First-principles data

CCSD(T)//ωB97X-D3(BJ) gives the gas-phase formation of Sn(CH3)3Cl and Al(CH3)2Cl from Sn(CH3)2Cl2 and Al(CH3)3 via ligand exchange (remark: not checked against measurements) an enthalpy change of the reaction at 298 K of -66.5 kJ mol⁻¹. r2SCAN-D4//ωB97X-D3(BJ) predicts that the protonolysis reaction RhCl2I(g) + HI(g) → RhClI2(g) + HCl(g) (remark: the same calculation in ωB97M-V missed its lab check on transition metals' reaction enthalpies; a ground state's spin is unsure) has an enthalpy change of the reaction at 298 K of -18.6 kJ mol⁻¹.